Calculated properties

According to DFT (r2SCAN), PdSe (space group P42/mbc) has a mean Bader charge (Pd) of 0.21 e and a mean Bader charge (Se) of -0.21 e.